Computed values

CaRhP (P42/mmc) / r2SCAN meta-GGA (remark: doubtful) / reflectance at 589 nm: 53.18 % / refractive index at 589 nm: 1.103 / extinction coefficient at 589 nm: 2.236
CaAg2Se2 (P-3m1) / HSE06 hybrid DFT / calculated smallest direct gap: 1.528 eV / hole mass (harmonic mean over directions): 0.603 m_e
C8H10ClN3O (P-1), under an applied pressure of 1 GPa / r2SCAN+D3(BJ) (remark: without LO-TO splitting) / top optical phonon: 3588 cm-1
Mg2TeCl2 (P-3m1) / r2SCAN+D3(BJ) / mean electron mass: 0.40 m_e
Hf2PtNi (P21/m) / PET-OMat-S (machine-learned potential) / lowest optical phonon at the zone centre (negative if imaginary): 68.22 cm⁻¹
Mg2Mn3S2Te3 (R3m) / MACE-MPA-0 (machine-learned potential) / bulk modulus: 39 GPa
ScAlN2 (C2/m) / GGA-PBEsol / density: 4.212 g/cm³ / mean distance to the nearest neighbour: 2.094 Å / lattice constant a: 10.04 Å / lattice constant b: 3.024 Å / lattice constant c: 5.266 Å / β of the conventional cell: 99.47 °
Mo2Ru3 (P3m1) / GGA-PBEsol / density of states within about 0.2 eV of the Fermi level: 0.905 states/eV per atom
NbHfPt2S8 (C2/m) / rVV10 / density of states within about 0.4 eV of the Fermi level: 0.269 states/eV per atom
InAlSe3 (Cmc21), +3% biaxial strain in the (010) plane / PET-OMAD-S+D3(BJ) (machine-learned potential) / energy relative to the unstrained cell: 13.89 meV/atom / mean in-plane stress, positive in tension: 2.988 GPa
V4Rh4As3P (Pm) / HISS / density of states within about 0.4 eV of the Fermi level: 0.310 states/eV per atom / spin polarisation near the Fermi level: -32.69 % / largest spin moment on one atom: 2.333 μB
Mg3Sn4GeO8 (Pm), under an applied pressure of 3 GPa / HSE06 hybrid DFT / calculated smallest direct gap: 1.175 eV
LiMn3O6 (C2/m) / GGA-PBEsol / net moment: 1.00 μB/atom
Sn3As4 (P-43m), at 3 GPa / GW (G₀W₀@PBEsol) / calculated smallest direct gap: 0.976 eV
In3Al2P2N2As (Pm), +3% uniaxial strain along [001], other dimensions held / r2SCAN meta-GGA / energy relative to the unstrained cell: 9.222 meV/atom / uniaxial stress, positive in tension: 5.072 GPa
Cd4GeSiO8 (P2/m) / HSE06 hybrid DFT / calculated band gap: 2.43 eV